First-principles data

- Sn2Ti8C3N3 [P-3m1]: DFT-r2SCAN shear modulus 134 GPa, Young's modulus 328 GPa, negative ratio of transverse to axial strain 0.22, crystal density 5.98 g cm⁻³, bulk modulus B 197 GPa, universal anisotropy 0.01
- Fe2CoPd3 [Cmmm]: DFT-r2SCAN shear modulus 67.4 GPa, Young's modulus 180 GPa, negative ratio of transverse to axial strain 0.33, crystal density 10 g cm⁻³, bulk modulus B 179 GPa, universal anisotropy 1.6
- Ni2ZnSn [Fm-3m]: DFT-r2SCAN shear modulus 41.1 GPa, Young's modulus 113 GPa, negative ratio of transverse to axial strain 0.38, crystal density 9.33 g cm⁻³, bulk modulus B 156 GPa, universal anisotropy 3.7
- C11H13N3O9Zn [P-1]: r2SCAN+rVV10 shear modulus 9.4 GPa, Young's modulus 24.7 GPa, negative ratio of transverse to axial strain 0.32, crystal density 1.89 g cm⁻³, bulk modulus B 16.0 GPa, universal anisotropy 5.4